Sr2NdN2Cl [P-3m1] / HSE (remark: 4f levels left out) / calculated smallest direct gap 1.99 eV / calculated Eg^SOC 1.96 eV